r²SCAN predicts that the (110) surface of β-MgMoO4 (C2/m) has an ionization potential (IP) of 7.2 eV. r²SCAN gives the (0 0 1) face of orthorhombic Sr<sub>2</sub>Sc<sub>2</sub>O<sub>5</sub> (Cmce) an ionization potential (IP) of 4.1 eV. r²SCAN gives the (100) surface of SnSe5 (C2/m) an ionization potential (IP) of 6.1 eV. r2SCAN+U predicts that the (1 0 -1) face of monoclinic NaCuO<sub>2</sub> (C2/m) has an ionization potential (IP) of 5.9 eV. r2SCAN+U gives the (1 0 1) face of tetragonal Sr<sub>2</sub>NiTeO<sub>6</sub> (I4/m) an ionization potential (IP) of 5.2 eV. r²SCAN predicts that the (1 0 0) face of tetragonal GeO<sub>2</sub> has an ionization potential (IP) of 8.7 eV. r²SCAN predicts that the (0001) face of trigonal Al<sub>2</sub>CS (P-3m1) has an ionization potential (IP) of 5.8 eV. r²SCAN predicts that the (0 1 0) face of monoclinic CaSmMgNbO<sub>6</sub> (Pc) (remark: 4f levels left out) has an ionization potential (IP) of 6.6 eV. r²SCAN gives the (0 1 0) face of monoclinic Ti<sub>9</sub>SnO<sub>20</sub> (C2/m) an ionization potential (IP) of 7.8 eV. r²SCAN predicts that the (0 2 1) face of orthorhombic Mg<sub>3</sub>UN<sub>4</sub> (Cmmm) has an ionization potential (IP) of 3.6 eV. r2SCAN+rVV10 predicts that the (1 1 0) face of tetragonal Ga<sub>2</sub>SbP (I-42d) has an ionization potential (IP) of 5.1 eV. r²SCAN predicts that the (1 1 -2) face of monoclinic Lu<sub>2</sub>ZrO<sub>5</sub> (C2/c) has an ionization potential (IP) of 6.5 eV. r2SCAN+rVV10 gives the (1 0 -1) face of monoclinic BaS<sub>2</sub> (C2/c) an ionization potential (IP) of 5.0 eV. r2SCAN+rVV10 gives the (20-1) surface of La2SnO5 (C2/c) an ionization potential (IP) of 5.9 eV. r²SCAN predicts that the (1 0 0) face of orthorhombic K<sub>3</sub>Y(BO<sub>3</sub>)<sub>2</sub> (Pnnm) has an ionization potential (IP) of 3.6 eV. r2SCAN+rVV10 predicts that the (1 0 0) face of orthorhombic Bi<sub>2</sub>S<sub>3</sub> (Pnma) has an ionization potential (IP) of 5.8 eV.